Computed values

Within PBE+D3, rhombohedral InGaSe2 (R3m, no. 160) (remark: doubtful: it includes the strain energy of another functional's geometry) is found to have a formation energy per atom of -0.54 eV atom⁻¹.
trigonal CdZnSe2 (P3m1, no. 156) was studied in PET-MAD-S 1.6 (machine-learned potential), where its formation energy per atom equals -0.79 eV atom⁻¹.
Within PBEsol, LuYPCl (R3m) is found to have a formation energy per atom of -1.57 eV atom⁻¹.
orthorhombic YRe2SiC (Cmcm, no. 63) was studied in rev-vdW-DF2, where its formation energy per atom equals -0.46 eV atom⁻¹.